| formula | space group | case | theory | remark | result |
|---|---|---|---|---|---|
| clean TiN(100) surface | - | ordered monolayer of the sulfonic acid C12H26O3S (R-SO3H → RSO3* + ½ H2, R = dodecyl), 3.74 molecules per nm², 1 per cell | optB88-vdW on rev-vdW-DF2 geometries | this kind of calculation missed its lab check; such changes were mostly too negative; noisy by about 0.05 eV | ΔΦ 1.15 eV |
| CF3CH2OH adsorbed on bare Cu(111) | - | coverage 1.14 per nm², intact | r²SCAN+rVV10 | - | adsorbate charge state from Bader charge analysis (net charge, electron gain negative) -0.03 e; adsorption-induced work function change -0.64 eV |
| cubic zinc telluride | F-43m | 90° Shockley partial, Burgers vector 1/6⟨112⟩, line along ⟨110⟩, glide plane (111), core structure: glide set, unreconstructed, dipole array with cores 20 Å apart | r²SCAN | not checked against measurements | lower end of the bond-angle range at the Te core 97 deg; maximum bond angle at the Te core 121 deg; minimum Voronoi atomic volume deviation from the bulk value in the Te dislocation core -3.6 %; max[(V_Voronoi − V_bulk)/V_bulk] over atoms at the Te core 7.8 % |
| InGaZnO4 in the amorphous phase | - | In atom (with a share of the trapped electrons; neighbours O at 2.19, 2.45 and 2.45 Å; nearest metal Ga at 2.81 Å; 2.55 Å from the defect) at an O vacancy holding one H (charge -1; as H on metal; the missing O was bonded to 1 Ga and 2 Zn; nearest metals Ga at 1.8 Å, Zn at 2.1 Å, In at 2.5 Å, Zn at 3.0 Å and Zn at 3.4 Å) | r²SCAN | such values missed their lab check, which had only other elements; a learned potential made the glass; metals trap two of the electrons, and in HSE06 such forms are almost never as stable as charge +1; includes a lasting rearrangement of the glass | ¹¹⁵In C_Q -384 MHz; electric field gradient asymmetry parameter 0.21 |
| the third transition state in the aqueous cleavage of the Si-N bond of Si(NH2)3-NHSiH3 (a cluster model of silicon nitride) by NH3 | - | 3 further explicit waters, etchant at 1 mol/L, associative path; at this point: Si-N breaks and H transfer | B3LYP-D4/C-PCM | - | Si–N distance to the leaving group 2.168 Å; magnitude of the imaginary frequency ν‡ 850 1/cm |
| single S atom on a pristine freestanding 1H-WS2 monolayer | - | - | r²SCAN+rVV10 | r2SCAN+rVV10 missed the one such barrier measured; bonds of the sheet break open; the guest pulls one of the sheet's atoms from its place; the atom probably desorbs more easily than it passes; changing places with one of the sheet's atoms may be far easier; changing places with one of the sheet's atoms is probably far easier | energy barrier for passing through the sheet from the landing site 5.93 eV |
| amorphous 1:1:4 indium-gallium-zinc oxide | - | Zn atom (bonded to 4 O at 1.91 to 2.06 Å), defect-free, quenched sample 2 | HSE06 on r²SCAN geometries | such values missed their lab check; a learned potential made the glass | ⁶⁷Zn quadrupole coupling C_Q (eQV_zz/h) 23.4 MHz |
| AlN(0001) slab in which three of every four top aluminum atoms carry NH2 and the fourth carries NH3 | - | reaction N-H* + Ru(PhEt)(Et-chd) → N-Ru(Et-chd)(PhEt·H)* (Ru(PhEt)(Et-chd) = (1-ethyl-1,4-cyclohexadiene)(ethylbenzene)ruthenium), 1.00 nm² cell, gas at 10 Pa | transition-state theory on rev-vdW-DF2//r²SCAN+rVV10 | this method missed its lab check on sticking probabilities; a lower path may exist; crowded by its periodic images; the polar slab has an unscreened field; with estimated vibrations | log k (base 10, k in s⁻¹) for the surface reaction from the adsorbed state at 250 °C -19.3 |
| clean Al(111) surface | - | surface Al atom (bonded to 6 Al, and to N of the adsorbate; 0.4 Å above the adsorbate-free surface's top heavy atom) beside intact adsorbed pyridine, coverage 0.91 per nm² | RPBE ΔSCF on r²SCAN+rVV10 geometries | its lab check passed, but had no case like this | aluminum 2p3/2 electron binding energy below the Fermi level after calibration against a single experimental peak 73.09 eV; EB(Al 2p3/2) − EB(substrate Al 2p3/2) 0.45 eV |
| Ta | Im-3m | Ta migration by the vacancy mechanism, path: a nearest-neighbour hop | RPBE | the same calculation in PBEsol missed its lab check | lowest eigenvalue of the saddle-point elastic dipole tensor relative to the orientation-averaged ground state (positive for lattice expansion) -3.0 eV; intermediate principal value of the saddle-point elastic dipole tensor relative to the orientation-averaged ground state (positive = expansive) 2.4 eV; largest eigenvalue of ΔPij = Pij(saddle) − ⟨Pij(ground state)⟩ averaged over orientations (positive for lattice expansion) 2.4 eV |
| polar orthorhombic (Pca21) ZrO2 with Y on 12.5% of the cation sites and Nb on 12.5% of the cation sites | - | stress-free, one quasi-random Zr24Y4Nb4O64 cell, single domain, axis 1 the long one and 3 along the polarization as counted from fluorite | PBEsol | not checked against measurements | 33 component of the piezoelectric strain tensor d -3.2 pm/V; 31 component of the piezoelectric strain tensor d -4.4 pm/V; 32 component of the piezoelectric strain tensor d -3.0 pm/V; 15 component of the piezoelectric strain tensor d -4.2 pm/V; 24 component of the piezoelectric strain tensor d 11.5 pm/V; film piezoelectric modulus d33,f under substrate clamping, along c -5.45 pm/V |
| 4H-carborundum | - | Cr(Si), 4H polytype, charge +1, spin 1/2, on the hexagonal site of Si, about C1 symmetry, nucleus: Si with 4 C at 1.87 to 1.91 Å, 3.1 Å from the atom with the most spin, the lower in isotropic coupling's size of 2 such | DD-PBE0 on HSE06 geometries | - | atomic spin population (Voronoi partitioning) 0.004 electrons |
| aqueous cleavage of the Si-Si bond of Si(BH3⁻)(SiH3)(OH)-SiH3 (a cluster model of silicon with boron) by HF | - | 3 further explicit waters, etchant at 1 mol/L, direct path with no adduct | ωB97M-V/SMD//B3LYP-D4 | this method missed its lab check; in ωB97M-V/SMD it lies below a neighboring minimum, so is no barrier from that side | Gibbs free energy change from the isolated reactants to the second transition state (involving 2 H transfers) at 25 °C 59.3 kJ mol⁻¹ |
| bare Mo(110) surface relative to amorphous SiO2 with 4.1 OH nm⁻² | - | initial uptake of MoCl5 after the inhibitor benzotriazole (100 Pa; a full layer wherever it stays), precursor at 10 Pa | transition-state theory on r²SCAN+rVV10 (no better than guessing on published processes) | this method missed its lab check on sticking probabilities; first steps on ideal surfaces, not a film's selectivity; one patch of a glass that a learned potential made; the slab has a lower form; this approach missed its lab check on selectivity; uptake on Mo(110) may be too high; uptake on SiO2 may be too low | log10 of the Mo(110)/SiO2 uptake rate ratio at 250 °C 4.2; log10 of the Mo(110)/SiO2 uptake rate ratio at 400 °C 4.3 |
| Al_Ta in a-Ta50C25N25 | - | mean over sites | RPBE on r²SCAN geometries | not checked against measurements; a learned potential made the glass | E_sub (vs. bulk Al and bulk Ta) 1.01 eV |
| wurtzite zinc monoxide | - | interstitial beryllium diffusion, path: the lowest for long-range travel within one plane, charge +2 | HSE06 | not checked against measurements | diffusion barrier 0.80 eV; ΔVm (> 0 if the migration barrier rises under compression) -3.0 Å^3; ∂Em/∂ε_biax in the (001) plane, tensile strain positive -4 meV/%; minimum strain derivative of the migration barrier over orientations, uniaxial stress along [100] (tensile strain positive) -20 meV/%; upper limit over orientations of the slope of hopping barrier versus tensile strain, uniaxial loading along [100] 8 meV/% |